Simulation summary

We ran r²SCAN+rVV10 shifted to the HSE06 gap on BiAsN (C2/m) (remark: The value of refractive_index_at_long_wavelengths lies beyond what a crystal can have, so it's doubtful; The value of electronic_permittivity lies beyond what a crystal can have, so it's doubtful) and found that its threshold energy for direct absorption of 10 per micrometer is 0.58 eV.